Simulation summary

compound & space group & system & functional & remark & result \\
\hline
NiO (nickel oxide) & No. 129 & - & vdW-DF2 & - & mean density of states in a window of roughly ±0.4 eV centred on E$_{F}$ 1.030 states/eV per atom \\
CoNi7Ge4Si4 & Pm & +1% biaxial strain in the (010) plane & DFT-LDA & - & mean density of states in a window of roughly ±0.4 eV centred on E$_{F}$ 0.317 states/eV per atom \\
YScV$_{2}$Si$_{4}$S$_{4}$ & No. 107 & +1.6% (001) biaxial strain & DFT-LDA & - & mean density of states in a window of roughly ±0.4 eV centred on E$_{F}$ 0.479 states/eV per atom \\
TaNbSi$_{4}$ (tantalum niobium silicide) & No. 3 & - & DFT (PBEsol) & - & mean density of states in a window of roughly ±0.4 eV centred on E$_{F}$ 0.307 states/eV per atom \\
ZrTi3Se8 & P-4m2 & -2% biaxial strain in the (100) plane & rev-vdW-DF2 & - & mean density of states in a window of roughly ±0.4 eV centred on E$_{F}$ 0.446 states/eV per atom \\
RuTa$_{3}$O$_{8}$ (ruthenium tantalum oxide) & No. 8 & at 6 GPa & DFT (PBEsol) & - & mean density of states in a window of roughly ±0.4 eV centred on E$_{F}$ 0.148 states/eV per atom \\
CoPtAl2 & P3m1 & - & DFT-LDA & - & mean density of states in a window of roughly ±0.4 eV centred on E$_{F}$ 0.677 states/eV per atom; spin polarisation in the vicinity of the Fermi level -26.17 %; largest single-site spin moment (m$_{max}$) 1.723 Bohr magnetons \\
TeSe & No. 123 & - & DFT (PBEsol) & - & mean density of states in a window of roughly ±0.4 eV centred on E$_{F}$ 0.605 states/eV per atom \\
LiAg2Al & Fm-3m & - & DFT-LDA & - & mean density of states in a window of roughly ±0.4 eV centred on E$_{F}$ 0.251 states/eV per atom \\
Pd$_{2}$Se$_{3}$S & No. 4 & uniaxial [010] strain of -1% & rev-vdW-DF2 & doubtful & mean density of states in a window of roughly ±0.4 eV centred on E$_{F}$ 0.188 states/eV per atom \\
V2TaMoP4 & P-6m2 & - & SCAN & - & mean density of states in a window of roughly ±0.4 eV centred on E$_{F}$ 0.390 states/eV per atom \\
HfTi2NbSi8 & Amm2 & - & DFT-LDA & - & mean density of states in a window of roughly ±0.4 eV centred on E$_{F}$ 0.341 states/eV per atom \\
Ti2C & Fd-3m & - & WC & - & mean density of states in a window of roughly ±0.4 eV centred on E$_{F}$ 0.527 states/eV per atom \\
TiVO4 & Pnc2 & -3% uniaxial strain along [001] & r2SCAN meta-GGA & doubtful: the run may have ended in a false, metastable or unconverged electronic or spin state & mean density of states in a window of roughly ±0.4 eV centred on E$_{F}$ 0.377 states/eV per atom; largest single-site spin moment (m$_{max}$) 1.037 Bohr magnetons; strain-induced change in total energy 12.09 meV per atom; tension-positive uniaxial stress -6.691 GPa \\
intermetallic Au$_{2}$In$_{3}$Al & No. 65 & - & DFT (PBE) & doubtful & mean density of states in a window of roughly ±0.4 eV centred on E$_{F}$ 0.297 states/eV per atom \\
Al$_{4}$HfC$_{4}$ (aluminum hafnium carbide) & No. 164 & - & optB88-vdW & - & mean density of states in a window of roughly ±0.4 eV centred on E$_{F}$ 0.106 states/eV per atom \\